{"formula": "In₄Au₄BiSb₃", "sg": "P4̄3m, no. 215", "xc": "HSE06 hybrid DFT", "elastic stiffness c11 [GPa]": 91.85, "elastic stiffness c12 [GPa]": 63.82, "elastic stiffness c44 [GPa]": -10.76}
{"formula": "Ni2AgCuIn2", "sg": "P3m1", "xc": "SevenNet-l3i5 (machine-learned potential)", "elastic stiffness c11 [GPa]": 158.7, "elastic stiffness c12 [GPa]": 105.1, "elastic stiffness c13 [GPa]": 87.84, "elastic stiffness c33 [GPa]": 126.1, "elastic stiffness c44 [GPa]": 17.47}
{"formula": "In₃AlN₃Sb", "sg": "R3m, no. 160", "xc": "DFT (PBEsol)", "remark": "doubtful: the cell is unstable against strain in DFT", "elastic stiffness c11 [GPa]": 160.3, "elastic stiffness c12 [GPa]": 72.39, "elastic stiffness c13 [GPa]": 34.33, "elastic stiffness c33 [GPa]": 118.2, "elastic stiffness c44 [GPa]": -38.78}
{"formula": "BaMgAgBi", "sg": "F4̄3m, no. 216", "xc": "MACE-MPA-0 (machine-learned potential)", "elastic stiffness c11 [GPa]": 52.55, "elastic stiffness c12 [GPa]": 25.74, "elastic stiffness c44 [GPa]": -7.19}
{"formula": "TiTaSi", "sg": "P4/nmm", "xc": "HSE06 hybrid DFT", "remark": "doubtful: the cell is unstable against strain in DFT", "elastic stiffness c11 [GPa]": 181.0, "elastic stiffness c12 [GPa]": 219.1, "elastic stiffness c13 [GPa]": 90.92, "elastic stiffness c33 [GPa]": 369.9, "elastic stiffness c44 [GPa]": 80.31}
{"formula": "Ti5Ta", "sg": "P-62m", "xc": "DFT (PBEsol)", "remark": "doubtful: the cell is unstable against strain in DFT", "elastic stiffness c11 [GPa]": 40.89, "elastic stiffness c12 [GPa]": 251.5, "elastic stiffness c13 [GPa]": 94.53, "elastic stiffness c33 [GPa]": 216.8, "elastic stiffness c44 [GPa]": 22.26}
{"formula": "WTaCu₂", "sg": "P6̄m2, no. 187", "xc": "DFT (PBEsol)", "remark": "doubtful: the cell is unstable against strain in DFT", "elastic stiffness c11 [GPa]": 255.6, "elastic stiffness c12 [GPa]": 285.1, "elastic stiffness c13 [GPa]": 101.7, "elastic stiffness c33 [GPa]": 350.3, "elastic stiffness c44 [GPa]": 59.58}
{"formula": "MgHg₂WN₄", "sg": "I4̄2m, no. 121", "xc": "DFT (PBEsol)", "elastic stiffness c11 [GPa]": 158.7, "elastic stiffness c12 [GPa]": 103.7, "elastic stiffness c13 [GPa]": 106.7, "elastic stiffness c33 [GPa]": 166.7, "elastic stiffness c44 [GPa]": 14.26}
{"formula": "KMg₄Sb₃", "sg": "P4/mmm, no. 123", "xc": "MACE-MPA-0 (machine-learned potential)", "elastic stiffness c11 [GPa]": 46.47, "elastic stiffness c12 [GPa]": 15.10, "elastic stiffness c13 [GPa]": 11.06, "elastic stiffness c33 [GPa]": 28.81, "elastic stiffness c44 [GPa]": -0.70}
{"formula": "YAlP₂", "sg": "P3m1, no. 156", "xc": "MACE-MPA-0 (machine-learned potential)", "elastic stiffness c11 [GPa]": 81.16, "elastic stiffness c12 [GPa]": 47.78, "elastic stiffness c13 [GPa]": 47.76, "elastic stiffness c33 [GPa]": 81.93, "elastic stiffness c44 [GPa]": -1.87}
{"formula": "Ag2In3Al3", "sg": "R32", "xc": "PET-OMAD-S (machine-learned potential)", "elastic stiffness c11 [GPa]": 24.80, "elastic stiffness c12 [GPa]": 93.38, "elastic stiffness c13 [GPa]": 56.55, "elastic stiffness c33 [GPa]": 79.33, "elastic stiffness c44 [GPa]": -22.74}
{"formula": "K2InF5", "sg": "P4/mmm", "xc": "SG4", "remark": "doubtful: the cell is unstable against strain in DFT", "elastic stiffness c11 [GPa]": 29.80, "elastic stiffness c12 [GPa]": 3.83, "elastic stiffness c13 [GPa]": 5.80, "elastic stiffness c33 [GPa]": 105.8, "elastic stiffness c44 [GPa]": -7.54}
{"formula": "Zr₂CuAl₂", "sg": "P4/mbm, no. 127", "xc": "EAM (force field)", "remark": "doubtful: the cell is unstable against strain in DFT", "elastic stiffness c11 [GPa]": 56.18, "elastic stiffness c12 [GPa]": 179.9, "elastic stiffness c13 [GPa]": 82.96, "elastic stiffness c33 [GPa]": 126.5, "elastic stiffness c44 [GPa]": 26.72}
{"formula": "InAl₃N₃Sb", "sg": "P3m1, no. 156", "xc": "rVV10", "remark": "doubtful: the cell is unstable against strain in DFT", "elastic stiffness c11 [GPa]": 228.6, "elastic stiffness c12 [GPa]": 90.75, "elastic stiffness c13 [GPa]": 15.43, "elastic stiffness c33 [GPa]": 85.01, "elastic stiffness c44 [GPa]": -53.42}
{"formula": "CsRb2MnO4", "sg": "I-4", "xc": "HISS", "elastic stiffness c11 [GPa]": 45.39, "elastic stiffness c12 [GPa]": 22.52, "elastic stiffness c13 [GPa]": 29.59, "elastic stiffness c33 [GPa]": 47.07, "elastic stiffness c44 [GPa]": -30.06, "highest spin magnetic moment among all atomic sites [Bohr magnetons]": 1.688}
{"formula": "TaCuGe₂", "sg": "P4/nmm, no. 129", "xc": "PET-OMat-S (machine-learned potential)", "elastic stiffness c11 [GPa]": 169.4, "elastic stiffness c12 [GPa]": 171.2, "elastic stiffness c13 [GPa]": 98.87, "elastic stiffness c33 [GPa]": 201.8, "elastic stiffness c44 [GPa]": 72.01}
{"formula": "CaAl₃", "sg": "Fm3̄m, no. 225", "xc": "PET-OMAD-S (machine-learned potential)", "elastic stiffness c11 [GPa]": 51.09, "elastic stiffness c12 [GPa]": 51.46, "elastic stiffness c44 [GPa]": 25.71}
{"formula": "NbNiCu", "sg": "I4mm", "xc": "DFT (PBEsol)", "remark": "doubtful: the cell is unstable against strain in DFT", "elastic stiffness c11 [GPa]": 202.3, "elastic stiffness c12 [GPa]": 221.1, "elastic stiffness c13 [GPa]": 170.8, "elastic stiffness c33 [GPa]": 308.9, "elastic stiffness c44 [GPa]": 81.89}
{"formula": "CsNa2As", "sg": "Fm-3m", "xc": "PET-OMat-S (machine-learned potential)", "elastic stiffness c11 [GPa]": 35.53, "elastic stiffness c12 [GPa]": 9.42, "elastic stiffness c44 [GPa]": -1.95}
{"formula": "KCs₂P", "sg": "Fm3̄m, no. 225", "xc": "r2SCAN meta-GGA", "elastic stiffness c11 [GPa]": 12.14, "elastic stiffness c12 [GPa]": 14.80, "elastic stiffness c44 [GPa]": 12.79}
{"formula": "Ru₇Pd", "sg": "Im3̄m, no. 229", "xc": "PET-OMat-S (machine-learned potential)", "remark": "doubtful: the cell is unstable against strain in DFT", "elastic stiffness c11 [GPa]": 47.32, "elastic stiffness c12 [GPa]": 327.9, "elastic stiffness c44 [GPa]": 139.7}
{"formula": "ZrNbIn", "sg": "I4mm, no. 107", "xc": "DFT (PBEsol)", "remark": "doubtful: the cell is unstable against strain in DFT", "elastic stiffness c11 [GPa]": 113.2, "elastic stiffness c12 [GPa]": 182.4, "elastic stiffness c13 [GPa]": 101.5, "elastic stiffness c33 [GPa]": 137.2, "elastic stiffness c44 [GPa]": 55.83}
{"formula": "Pt₄Si", "sg": "I4/m, no. 87", "xc": "PET-MAD-S 1.6 (machine-learned potential)", "elastic stiffness c11 [GPa]": 257.0, "elastic stiffness c12 [GPa]": 192.4, "elastic stiffness c13 [GPa]": 116.8, "elastic stiffness c33 [GPa]": 182.7, "elastic stiffness c44 [GPa]": 27.76}
{"formula": "SrGeP", "sg": "P4/nmm, no. 129", "xc": "MACE-MPA-0 (machine-learned potential)", "remark": "doubtful: the cell is unstable against strain in DFT", "elastic stiffness c11 [GPa]": 70.44, "elastic stiffness c12 [GPa]": 32.02, "elastic stiffness c13 [GPa]": 4.37, "elastic stiffness c33 [GPa]": 99.02, "elastic stiffness c44 [GPa]": -28.81}